Simulation summary

According to HSE06-D3(BJ) on r2SCAN+rVV10 geometries, the midpoint structure between the AbbA BccB and AbbA CaaC registries of R-stacked bilayer InSe (biaxial strain ε = +4%, site order: bottom to top, uppercase = anion) (remark: not checked against measurements; sensitive to the layer spacing, which this method didn't relax) has a stacking energy relative to AbbA BccB of 38.04 meV per unit cell.